Simulation summary

Compound; Method; Closest N(ads)–Cu(surf) contact [Å]; C–H bond distance in the adsorbate [Å]; C–N bond distance in the adsorbate [Å]; N–H bond distance in the adsorbate [Å]
CH₂NH/Cu(111); rev-vdW-DF2; 2.00; 1.10; 1.28; 1.03